antipolar o-HfO$_2$ (Pbca) with 12.5% of cation sites occupied by Y and 6.25% by W, 0 GPa, Hf$_{26}$Y$_4$W$_2$O$_{64}$ quasirandom supercell, single configuration by r²SCAN+rVV10 -> mean net Bader charge of Y 2.25 e, mean net Bader charge of Hf 2.73 e, mean net Bader charge of W 3.13 e, mean net Bader charge of O -1.35 e
monoclinic Hf$_{0.5}$Zr$_{0.5}$O$_2$, space group P21/c, with Y on 12.5% and Mo on 6.25% of cation sites, 0 GPa, Hf$_{13}$Zr$_{13}$Y$_4$Mo$_2$O$_{64}$ quasirandom supercell, single configuration by r²SCAN+rVV10 -> mean net Bader charge of Y 2.24 e, mean net Bader charge of Hf 2.72 e, mean net Bader charge of Zr 2.68 e, mean net Bader charge of Mo 2.85 e, mean net Bader charge of O -1.32 e